First-principles data

| Formula | Space group | Case | experiment | Functional | Remark | E_surf [J m⁻²] |
|---|---|---|---|---|---|---|
| sodium peroxide(10-11) surface | P-62m, hexagonal | - | - | r2SCAN+rVV10 | - | 0.81 |
| Al2O3 | Pbcn | (201) surface | Al2O3 (phase not stated): mean surface energy = 0.905 J/m² (face) | r2SCAN | - | 1.70 |
| BaSrAlTaO6(210) surface | P4/nmm, tetragonal | - | - | r2SCAN | - | 1.26 |
| ordered Ba0.75Sr2.25BiI1.5Br1.5(101) surface | P4/mmm, tetragonal | - | - | r2SCAN | - | 0.32 |
| Ti3O4(100) surface | I4/mmm, tetragonal | - | - | r2SCAN | - | 1.08 |
| NaZr2N3(011) surface | Immm, orthorhombic | - | - | PBEsol | - | 1.10 |
| NbCu3Po4 | P-43m | (111) surface | - | r2SCAN | may be polar | 0.53 |
| SiAs2Se4 | P42/m | (100) surface | - | r2SCAN+rVV10 | - | 0.28 |
| Y2NiSn6 | Cmmm | (131) surface, no spin | - | r2SCAN | - | 0.88 |
| Hf3TaWSi3N(2-1-11) surface | P-31m, trigonal | - | - | PBEsol | - | 2.59 |
| Ca7Bi2TeI6(2-1-11) surface | P-31m, trigonal | - | - | r2SCAN | - | 0.33 |
| L21 Co2NbGa(211) surface | - | - | - | r2SCAN | - | 2.72 |
| Ca5YGe3(031) surface | Pnma, orthorhombic | - | - | r2SCAN | perhaps lowered by a distortion | 0.74 |
| AcAl2(211) surface | Fd-3m, cubic | - | - | r2SCAN | - | 1.02 |
| Cu2Au5(001) surface | C2/c, monoclinic | - | - | r2SCAN | - | 1.03 |
| Mn3Ga7(11-1) surface | C2/m, monoclinic | - | - | r2SCAN | - | 0.90 |
| MgAl4SiAs6(110) surface | I-42d, tetragonal | - | - | r2SCAN | - | 0.80 |
| Li8Th3HfTe12(100) surface | C2, monoclinic | - | - | r2SCAN | - | 0.60 |
| Pt4CuBe2 | I4/mmm | (001) surface | - | r2SCAN | - | 1.84 |
| Ac3SnS2(010) surface | Pmma, orthorhombic | - | - | r2SCAN | - | 0.53 |
| TiFe40Zn7(001) surface | Cm, monoclinic | - | - | r2SCAN | - | 1.09 |
| PtTiS4 | P4122 | (210) surface | - | r2SCAN+rVV10 | - | 0.85 |
| AcWN3(10-14) surface | R3c, rhombohedral | - | - | r2SCAN | - | 1.54 |
| Mg4Sc5In3S16(110) surface | P1, triclinic | - | - | r2SCAN+rVV10 | - | 0.72 |